First-principles data

Crystal & Symmetry & Functional & Energy of mixing ΔE$_{mix}$ (reference states: FePt$_2$Ni and CoPt$_2$Ni, both in space group P4/mmm) [meV per atom] & Hill-averaged Poisson ratio & Longitudinal sound speed in the polycrystalline material [km/s] & Polycrystalline transverse sound velocity [km/s] & θ$_D$ from elastic constants [K] \\
\hline
monoclinic Fe$_2$CoPt$_6$Ni$_3$ & C2/m & DFT (PBEsol) & 4.754 & 0.307 & 4.927 & 2.599 & 366.9 \\